Calculated properties

Crystal & Space group & System & Functional & Result \\
\hline
tetragonal ZnHgCa$_2$S$_4$ & I$\bar{4}$2m, No. 121 & - & DFT-HSE06 & calculated least direct gap 2.67 eV; calculated band gap with spin-orbit coupling 2.53 eV; density 3.69 g/cm³; energy above competing phases 187 meV/atom \\
orthorhombic Sn$_2$IrCa & Cmcm, No. 63 & (041)-oriented surface & DFT-r2SCAN & work function 3.69 eV \\
LaZn9Al2 & I41/amd & - & DFT (LDA) & volume 15.3 Å³/atom \\
rhombohedral Ca$_3$Si$_9$B$_{36}$C & R3m, No. 160 & - & DFT-r2SCAN & shear modulus 156 GPa; Young's modulus 357 GPa \\
monoclinic CdHgO$_2$ & C2/m, No. 12 & - & r2SCAN+rVV10 & magnetic moment 0.00 μB/atom \\
Sn3MoO6 & C2/c & - & r2SCAN+rVV10 & formation energy -1.71 eV/atom \\
beta-lithium stannate & - & - & DFT-HSE06 & calculated least direct gap 5.23 eV \\
La3Pd7Ge4 & C2/m & - & DFT-r2SCAN & formation energy -0.85 eV/atom \\